DFT results

crystal & space group & theory & remark & result \\
\hline
Sr₂FeScAsO₃ & P4/nmm & r2SCAN & - & energy above the ground-state hull 0.0 meV atom⁻¹; crystal binding energy relative to isolated atoms 5.53 eV per atom; ρ 5.06 g/cm³ \\
SrBe₂N₂ & I4/mcm & r2SCAN & - & absolute value of the nuclear quadrupole coupling constant of beryllium 1.59 MHz; highest Be NQR frequency 0.796 MHz; electric field gradient Vzz at N 3.11 ×10²¹ V/m²; electric field gradient asymmetry η at the nitrogen nucleus 0.39; absolute value of the nuclear quadrupole coupling constant of nitrogen 1.54 MHz; highest N NQR frequency 1.30 MHz \\
C20H22N4O6S2 & P-1 & r2SCAN+rVV10 & - & E_f -0.2 eV per atom \\
ZrZnPN & R3̄m & r2SCAN shifted to the HSE06 gap & - & calculated excess of the optical onset over the energy gap 1.21 eV; direct absorption edge (α = 10 μm⁻¹) 2.50 eV; direct absorption coefficient at 589 nm 5.5 per μm; ideal solar cell efficiency for a 0.5 μm thick absorber with direct absorption only 5.5 % \\
MgFeSn4 & I4/mcm & r2SCAN & - & occupation n_3d per Fe atom 6.9; mean energy of the filled iron 3d states measured from the Fermi level -2.34 eV; occupation n_5s per Sn atom 1.6; mean energy of the filled tin 5s states measured from the Fermi level -7.09 eV; occupation n_5p per Sn atom 2.7; mean energy of the filled tin 5p states measured from the Fermi level -3.34 eV \\
YMg12 & I4/mmm & r2SCAN & - & colour parameter L* 92; colour parameter a* 0.00; yellowness (b*) -2; colour coordinate C* (CIELAB) 2 \\
CrTaTe₄ & C2/m & r2SCAN+rVV10 & - & elastic stiffness constant C46 -11.7 GPa \\
BaScPuO6 & P-31c & r2SCAN+U & - & ⟨q_Bader⟩(Ba) 1.70 e; ⟨q_Bader⟩(Sc) 2.08 e; ⟨q_Bader⟩(Pu) 2.74 e; ⟨q_Bader⟩(O) -1.09 e \\
La14YSc & P4/mmm & r2SCAN & - & ⟨q_Bader⟩(La) -0.01 e; ⟨q_Bader⟩(Y) 0.21 e; ⟨q_Bader⟩(Sc) -0.03 e \\
monoclinic MnSO₃·3H₂O & - & r2SCAN+U+rVV10 & - & effective mass of electrons 7.00 mₑ \\
AlV₄Te₈ & F4̄3m & r2SCAN+rVV10 & - & total spin moment (SOC included) 7.11 μB per formula unit \\
BiFeF₆ & R3̄ & r2SCAN+U shifted to the HSE06 gap & - & direct absorption edge (α = 1 μm⁻¹) 4.28 eV; calculated excess of the optical onset over the energy gap 0.09 eV; direct absorption edge (α = 10 μm⁻¹) 4.45 eV; direct absorption coefficient at 589 nm 0.00 per μm; ideal solar cell efficiency for a 0.5 μm thick absorber with direct absorption only 0.0 % \\
Pa₃Sb₄ & I4̄3d & r2SCAN+rVV10 & - & mean energy of the filled antimony 5p states measured from the Fermi level -2.85 eV \\
ordered Ba₀.₇₅Ca₀.₂₅ & Immm & r2SCAN & - & elastic stiffness constant C44 3.1 GPa; elastic stiffness constant C55 9.1 GPa; elastic stiffness constant C66 10.9 GPa \\
Mg₁₂RhIn₃ & P4/mmm & r2SCAN & - & reflectance (λ = 450 nm) 77 %; reflectance (λ = 550 nm) 78 %; reflectance (λ = 633 nm) 80 %; reflectance (λ = 650 nm) 81 % \\
NdFe3(BO3)4 & R32 & r2SCAN+U & 4f levels left out; 4f moments left out & first-order pressure coefficient of the electronic gap 17.1 meV/GPa; calculated band gap volume deformation potential -2.90 eV; calculated rate of change of the minimum vertical gap with the natural logarithm of volume -2.98 eV; slope of ln(magnetic moment) vs. ln(volume) 0.04; bulk modulus (K) 169 GPa \\
CsTlUCl₆ & P3̄1c & r2SCAN+U & - & ⟨q_Bader⟩(Cs) 0.90 e; ⟨q_Bader⟩(Tl) 0.81 e; ⟨q_Bader⟩(U) 2.43 e; ⟨q_Bader⟩(Cl) -0.69 e \\
BaMnP₂O₇ & P1̄ & r2SCAN+U & - & electric field gradient Vzz at Ba 8.80 ×10²¹ V/m²; electric field gradient asymmetry η at the barium nucleus 0.60; absolute value of the nuclear quadrupole coupling constant of barium 50.2 MHz; highest Ba NQR frequency 26.6 MHz; electric field gradient Vzz at Mn 6.58 ×10²¹ V/m²; electric field gradient asymmetry η at the manganese nucleus 0.48 \\
Mg2MnNbN4 & P2/m & r2SCAN & - & ε2 at 3 eV excluding the intraband (Drude) term 9.6; ε2 at 5 eV excluding the intraband (Drude) term 6.3 \\
Y2ScIn & P4/mmm & r2SCAN & - & ħω_p 2.63 eV; root-mean-square Fermi velocity 2.98 ×10⁵ m/s; interconnect figure of merit ρλ 24.6 ×10⁻¹⁶ Ω m²; ωp,min 2.57 eV; largest principal plasma frequency 2.74 eV; resistivity–mean free path product along the best axis 22.5 ×10⁻¹⁶ Ω m² \\
Cs₂CaCoCl₆ & Fm3̄m & r2SCAN+U+rVV10 shifted to the HSE06 gap & - & direct absorption edge (α = 10 μm⁻¹) 5.38 eV; direct absorption coefficient at 589 nm 0.00 per μm; ideal solar cell efficiency for a 0.5 μm thick absorber with direct absorption only 0.0 % \\
Ca₃In₂Bi₄ & Pnnm & r2SCAN+rVV10 & - & ⟨q_Bader⟩(Ca) 1.40 e; ⟨q_Bader⟩(In) 0.31 e; ⟨q_Bader⟩(Bi) -1.20 e \\
ordered Sr₂FeW₀.₅Mo₀.₅O₆ & P1̄ & r2SCAN+U & - & energy above the ground-state hull 1 meV atom⁻¹; ρ 6.23 g/cm³ \\
CrPt₈ & I4/mmm & r2SCAN & - & Cr-projected spin moment magnitude from a calculation with spin-orbit coupling 2.95 μ_B; total spin moment (SOC included) 3.10 μB per formula unit \\